First-principles data

| Formula | Space group | Case | Method | Remark | Result |
|---|---|---|---|---|---|
| K2Sn3Te5 | C2/m | (100) surface, 13.6 Å film | r2SCAN+SOC | - | CBM depth below vacuum 3.44 eV |
| HfZr₂Ga₂ | No. 127 | (100)-oriented surface, thickness t = 10.8 Å | optB88-vdW | - | E_vac − E_F 3.91 eV |
| HfZr₂MoN₄ | No. 156 | neutral Zr antisite on the Hf site, 32-atom supercell, elemental reference states | r2SCAN+SOC | doubtful: it includes the strain energy of another functional's geometry | E_form -0.13 eV |
| PdNi₆ | No. 166 | - | DFT (PBEsol) | - | heat of formation 0.06 eV/atom |
| L12 TiPt3 | Pm-3m | Cu substituting for Ti, 1 in 8 | hybrid DFT (HSE06) | doubtful | density of states N(E) averaged over approximately E_F ± 0.4 eV 0.316 states/eV per atom |
| Co₂FeSi | No. 221 | - | PET-OMat-S (machine-learned potential) | - | volume 11.0 Å³ per atom |
| SrCaPd₂O₆ | No. 38 | - | DFT (PBEsol) | - | transverse sound velocity v_t of the polycrystalline aggregate 3.403 km s⁻¹; θ_D^el 498.9 K; orientationally averaged effective hole mass (harmonic average) 2.164 mₑ |
| TiTaRu₆ | No. 123 | - | r2SCAN+SOC | - | density of states N(E) averaged over approximately E_F ± 0.4 eV 1.102 states/eV per atom |
| CoZnSb | F-43m | neutral Sb interstitial, 24-atom cell | MS-PBEl | - | density of states N(E) averaged over approximately E_F ± 0.4 eV 0.559 states/eV per atom |
| Ta₄Cr | - | thin (100)-oriented layer, ~7 Å thick ({210} of the parent cubic lattice), outermost Ta replaced by Nb | hybrid DFT (HSE06) | - | calculated energy gap 0.00 eV |
| FrRb₄H₅ | No. 71 | (100)-oriented surface, thickness t = 4.2 Å | DFT (PBEsol) | - | surface energy per unit area 0.21 J m-2 |
| Y₄AlSe₂ | No. 11 | neutral Y vacancy (next to 2 Al and 2 Se), 28-atom supercell, elemental reference states | DFT (PBEsol) | doubtful: it relaxed to a cell whose proportions differ from the given one's by over 8% | E_form 2.45 eV |
| Sc2IrPd3Si4 | P-4m2 | - | DFT (r2SCAN) | - | density of states N(E) averaged over approximately E_F ± 0.4 eV 0.394 states/eV per atom |
| Y5Ga2Sn | Fmmm | neutral Sn vacancy, 32-atom cell | DFT (PBEsol) | doubtful: it relaxed to a cell whose proportions differ from the given one's by over 8% | density of states N(E) averaged over approximately E_F ± 0.4 eV 1.164 states/eV per atom |
| orthorhombic beryllium silicon nitride | No. 33 | (010)-oriented surface, thickness t = 11.5 Å | HLE17 | - | CBM depth below vacuum 3.63 eV |
| SrCuSeF | No. 129 | (100)-oriented surface, thickness t = 6.0 Å | N12-SX | - | ionization potential (IP) 3.62 eV |
| BaSr3Ni2O8 | Amm2 | - | PET-OMat-S (machine-learned potential) | - | B_0 93 GPa |
| ordered Ga₀.₂₅Al₀.₇₅P | No. 38 | neutral P vacancy (next to 4 Al), 32-atom supercell, elemental reference states | DFT (PBEsol) | - | E_form 4.05 eV |
| RuCo2Ni2Al5 | Cm | Zn substituting for Co (14-fold site), 1 in 6 | hybrid DFT (HSE06) | doubtful | substitution energy 1.47 eV |
| TiZr₂TaSe₈ | No. 12 | neutral Se vacancy (site 4 of 4), 24-atom supercell | DFT (r2SCAN) | - | density of states N(E) averaged over approximately E_F ± 0.4 eV 0.525 states/eV per atom |
| NbMoB2 | Amm2 | Ta substituting for Nb, 1 in 7 | BEEF-vdW | - | density of states N(E) averaged over approximately E_F ± 0.4 eV 0.384 states/eV per atom |
| dihafnium sulfide (Hf₂S) | No. 194 | - | BEEF-vdW | - | calculated energy gap 0.00 eV |
| barium chromate (BaCrO₄) | No. 141 | (110)-oriented surface, thickness t = 8.3 Å | hybrid DFT (HSE06) | - | CBM depth below vacuum 3.83 eV |
| KLiMgO2 | C2/m | neutral Li-on-K antisite, 30-atom cell | SCAN | - | calculated max. energy gap near E_F 3.841 eV; calculated E_gap (HOMO-LUMO) 3.841 eV |
| Sc₅Fe | No. 12 | (100)-oriented surface, thickness t = 5.1 Å | DFT (r2SCAN) | - | density of states N(E) averaged over approximately E_F ± 0.2 eV 1.309 states/eV per atom |
| Cu₃Nb₂O₈ | No. 2 | Ca substituting for Cu (site 1 of 2), 1 of 6 replaced | DFT (PBEsol) | not the ground state; doubtful: the moment doesn't fit the electron count, so bands are partly filled on this k-mesh | density of states N(E) averaged over approximately E_F ± 0.4 eV 0.287 states/eV per atom; near-E_F spin polarization -14.50 %; total spin moment per cell 4.785 Bohr magnetons; max. atomic spin moment m_s 0.586 Bohr magnetons |
| Ge7SSe5Te | Cm | neutral Ge-on-Se antisite (site 3 of 5), 42-atom cell | DFT (PBEsol) | - | average nearest-neighbor outward relaxation at the defect site -0.143 Å; greatest distance moved by any host atom 0.263 Å |
| Mn₂IrGa | No. 123 | Zn substituting for Ga, 1 of 8 replaced | DFT (PBEsol) | not the ground state | a-axis length 3.658 Å; cell parameter along the c axis 3.824 Å; mean distance between the dopant and its 12 nearest neighbours 2.623 Å; volume change per atom -0.235 % |
| Ta2Si | I4/mcm | - | DFT (PBEsol) | - | density of states N(E) averaged over approximately E_F ± 0.4 eV 0.592 states/eV per atom |
| Ti₂Ni₃Si₄ | No. 164 | (112̄0)-oriented surface, thickness t = 5.7 Å | DFT (PBEsol) | - | density of states N(E) averaged over approximately E_F ± 0.2 eV 0.645 states/eV per atom |
| magnesium orthovanadate (Mg₃V₂O₈) | No. 166 | - | DFT (LDA) | doubtful: it includes the strain energy of another functional's geometry | heat of formation -2.77 eV/atom |
| ErPd₂In | No. 225 | neutral In antisite on the Er site, 32-atom supercell | DFT (PBEsol) | - | average nearest-neighbor outward relaxation at the defect site -0.129 Å; greatest distance moved by any host atom 0.129 Å |